Calculated properties

At the harmonic transition-state theory on RPBE//rev-vdW-DF2 level, the reaction Al(Me-amd)(CH3)2* → Al(CH3)2* + Me-amd* on Ru(10-11) (Me-amd: N,N'-dimethylacetamidinate) shows a log10 of the forward rate constant in s⁻¹ (200 °C) of 9.4, a log10 of the forward rate constant in s⁻¹ (300 °C) of 10.1, a log10 of the forward rate constant in s⁻¹ (400 °C) of 10.5, a log10 of the backward rate constant in s⁻¹ (300 °C, per site at unit coverages) of 3.2 and a log10 of the reaction probability per collision from the gas (300 °C) of -8.7.

According to PW6B95-D3(BJ)//ωB97X-D3(BJ), the gas-phase reaction SiCl3(CH2CH2CH3) + Si(OH)2(OSiH3)2 → Si(OH)(OSiH3)2(OSiCl2(CH2CH2CH3)) + HCl (second reactant: a molecular model of a geminal silanol; surface modeled: silica) (remark: not checked against measurements; part of the path wasn't followed, so the barrier may be higher) has an activation enthalpy at 298 K (from separated reactants, singlet path) of 42.8 kJ/mol.

At the DD-RSH-CAM level, a Zn-for-La substitution in A-type lanthanum oxide (remark: this charge state isn't settled) shows a distance from the Zn atom to its nearest neighbour, O (charge +3) of 1.96 Å, a displacement of the Zn atom from the lattice site (charge +3) of 0.51 Å, a distance from the Zn atom to its nearest neighbour, O (charge +2) of 1.96 Å and a displacement of the Zn atom from the lattice site (charge +2) of 0.53 Å.

At the HSE06 (partly with r²SCAN force constants) + T-matrix and Boltzmann transport level, a C substitutional in silicon (neutral) (remark: the same calculation in r2SCAN missed its lab check) shows a lattice thermal conductivity at 300 K (1e17 defects/cm³) of 174 W/(m K), a lattice thermal conductivity at 300 K (1e18 defects/cm³) of 173 W/(m K), a lattice thermal conductivity at 300 K (1e19 defects/cm³) of 164 W/(m K), a lattice thermal conductivity at 300 K (1e20 defects/cm³) of 126 W/(m K) and a lattice thermal conductivity at 300 K (1e21 defects/cm³) of 70.4 W/(m K).

According to optB88-vdW//rev-vdW-DF2, Co(NO) adsorbed on (100)-oriented CoSi with Co/Si termination after predeposition of 15.4 Si atoms/nm² (1.17 nm² cell) (remark: the same calculation in rev-vdW-DF2 missed its lab check on clean surfaces; the surface itself rearranges) has a formation energy (against Co(s), NH3(g), H2O(g) and H2(g)) of 1.04 eV and a change in adsorption energy from the clean surface (positive if weaker) of -1.11 eV.

At the LAK with a full core hole on r²SCAN geometries level, an O atom (of a hydroxyl; neighbours In at 2.19 Å (which has 6 O), In at 2.21 Å (6 O), In at 2.26 Å (6 O); H at 1.021 Å; 1.02 Å from the defect) at interstitial H (charge +1; as a hydroxyl; nearest metals Ga at 2.5 Å, Ga at 2.6 Å, In at 2.6 Å, In at 2.7 Å and In at 2.7 Å) in amorphous InGaZnO4 (cooled at 3 K/ps) (1 eV broadening, energy scale calibrated to ZnO's measured peak) (remark: not checked against measurements; a learned potential made the glass) shows a peak cross-section of the O K-edge absorption (1st of 2 peaks) of 0.65 Mb and a peak cross-section of the O K-edge absorption (2nd of 2 peaks) of 1.36 Mb.

According to ωB97M-V//r²SCAN+rVV10, the reaction O-H* + Hf(OMe)4 → O-Hf(OMe)3* + MeOH (first ligand exchange) on hydroxylated α-Al2O3(0001) with 15.3 bridging OH/nm² (1.37 nm² cell) (remark: r2SCAN+rVV10 missed its lab check on barriers) has an activation barrier (from the adsorbed state) of 0.36 eV, a transition-state energy (relative to the separated reactants) of -1.62 eV, a reverse barrier (from the adsorbed products) of 0.73 eV and an overall barrier (largest rise from any state to a later one, desorption included) of 0.76 eV.

According to ωB97M-V/SMD//B3LYP-D4, the second transition state in the aqueous cleavage of the Si-N bond of SiF3-N(SiH3)2 (a cluster model of silicon nitride) by HF2⁻ with NH4⁺ (3 further explicit waters, etchant at 1 mol/L, its parts already together, associative path; at this point: Si-F forms and H transfer) has a Si-N Wiberg bond order (bond to the leaving group) of 0.66, an intrinsic atomic orbital charge on the central Si of 1.96 e, an intrinsic atomic orbital charge on the leaving N of -1.34 e and a Si-F Wiberg bond order (forming bond) of 0.15.